Simulation summary

compound  case  theory  remark  result
HCO* on F-precovered Mo(110), 7.1 F nm⁻²  cell cross-section 1.12 nm^2  rev-vdW-DF2  the layer rearranges into a higher form than its reference, and a lower one may exist  shortest C–Mo bond length between adsorbate and surface 2.18 Å; shortest O–Mo bond length between adsorbate and surface 2.10 Å; C–H bond distance in the adsorbate 1.10 Å; C–O bond distance in the adsorbate 1.40 Å
HCOOH adsorbed on bare β-Mo2N(001)  coverage 0.69 per nm², intact  r2SCAN+rVV10  the surface is metastable, as it has a lower form  shortest bond from adsorbate C to surface Mo 2.26 Å; shortest bond from adsorbate O to surface Mo 2.19 Å; largest-magnitude change in C-O bond length on adsorption (signed) 0.200 Å; largest-magnitude change in C-H bond length on adsorption (signed) 0.004 Å; largest-magnitude change in O-H bond length on adsorption (signed) 0.000 Å